First-principles data

According to r2SCAN+U, NbEuCeSrO6 [P-1] has an average QTAIM charge of Sr of 1.61 e, an average QTAIM charge of Ce of 2.06 e, an average QTAIM charge of Eu of 1.65 e, an average QTAIM charge of Nb of 2.83 e and an average QTAIM charge of O of -1.36 e.
At the r2SCAN+U level, FeSm2LiO6 [R-3] shows an average QTAIM charge of Li of 0.90 e, an average QTAIM charge of Sm of 2.21 e, an average QTAIM charge of Fe of 1.99 e and an average QTAIM charge of O of -1.22 e.
According to r²SCAN, lanthanum oxybromide [P4/nmm] has an average QTAIM charge of La of 2.10 e, an average QTAIM charge of O of -1.35 e and an average QTAIM charge of Br of -0.76 e.
According to r²SCAN, AlRuMnV [P4mm] has an average QTAIM charge of V of 0.86 e, an average QTAIM charge of Mn of -0.37 e, an average QTAIM charge of Ru of -1.96 e and an average QTAIM charge of Al of 1.46 e.
According to r2SCAN+rVV10, C19H10AuClF4NPS [P-1] has an average QTAIM charge of N of -1.24 e, an average QTAIM charge of H of 0.07 e, an average QTAIM charge of Au of 0.08 e, an average QTAIM charge of C of 0.07 e, an average QTAIM charge of P of 2.09 e and an average QTAIM charge of S of 0.32 e.
According to r²SCAN, CrV11 [Cmmm] has an average QTAIM charge of V of 0.06 e and an average QTAIM charge of Cr of -0.61 e.
According to r²SCAN, RaTiB2O6 [R-3m] has an average QTAIM charge of Ra of 1.72 e, an average QTAIM charge of Ti of 2.44 e, an average QTAIM charge of B of 2.41 e and an average QTAIM charge of O of -1.50 e.
According to r²SCAN, InNb2Hf [Imm2] has an average QTAIM charge of Hf of 0.90 e, an average QTAIM charge of Nb of -0.07 e and an average QTAIM charge of In of -0.76 e.
According to r²SCAN, ZnAuBaGe2 [I-4m2] has an average QTAIM charge of Ba of 1.26 e, an average QTAIM charge of Au of -0.75 e, an average QTAIM charge of Zn of 0.23 e and an average QTAIM charge of Ge of -0.37 e.
At the r²SCAN level, Sc3Ge7 [Cmmm] shows an average QTAIM charge of Sc of 1.49 e and an average QTAIM charge of Ge of -0.64 e.
At the r²SCAN level, Co12La2As7 [P-6] shows an average QTAIM charge of La of 1.47 e, an average QTAIM charge of Co of 0.10 e and an average QTAIM charge of As of -0.60 e.
At the r²SCAN level, ScCaGe [P4/nmm] shows an average QTAIM charge of Ca of 1.34 e, an average QTAIM charge of Sc of 1.25 e and an average QTAIM charge of Ge of -2.60 e.
According to r²SCAN, Sr2Mg6Al [C2/m] has an average QTAIM charge of Sr of 1.23 e, an average QTAIM charge of Mg of 0.04 e and an average QTAIM charge of Al of -2.73 e.
According to r2SCAN+U, VNb4MgO12 [P1] has an average QTAIM charge of Mg of 1.76 e, an average QTAIM charge of Nb of 2.85 e, an average QTAIM charge of V of 1.65 e and an average QTAIM charge of O of -1.23 e.
At the r²SCAN level, BiGa2Au2 [I4/mmm] shows an average QTAIM charge of Au of -0.83 e, an average QTAIM charge of Ga of 0.56 e and an average QTAIM charge of Bi of 0.54 e.
At the r2SCAN+U level, Ba3Np2VO9 [Cc] shows an average QTAIM charge of Ba of 1.58 e, an average QTAIM charge of Np of 2.52 e, an average QTAIM charge of V of 1.97 e and an average QTAIM charge of O of -1.31 e.